According to r2SCAN+rVV10, In₂BiSe₄ (space group P4/nnc, #126) (evaluated at temperature T = 300 K) has a median phonon mean free path for heat conduction of 37 nm, a median velocity of the phonons responsible for heat conduction of 1.3 km/s and a median relaxation time τ of the heat carriers of 32 ps.

According to r2SCAN + spin-orbit coupling, holes in CuGaCl4 (space group P-42c) (remark: The holes are so heavy that they may hop rather than move in bands, which the calculation assumes) has a 900 K Seebeck coefficient when doped to 1e+18 carriers per cubic centimeter of 885 μV K⁻¹, a 900 K Seebeck coefficient when doped to 1e+19 carriers per cubic centimeter of 686 μV K⁻¹, a 900 K Seebeck coefficient when doped to 1e+20 carriers per cubic centimeter of 488 μV K⁻¹ and a 900 K Seebeck coefficient when doped to 1e+21 carriers per cubic centimeter of 290 μV K⁻¹.

According to r2SCAN, Cd₂MgO₃ (space group Cc, #9) has a maximum Pockels coefficient r_max of 5.25 pm/V, a maximum n³r of 49.2 pm/V and a highest n³r normalized by the relative permittivity in the field direction of 5.60 pm/V.

At the r2SCAN level, Ag₂SrSiS₄ (space group I222, #23) shows an atomic volume of 22.0 Å³ per atom.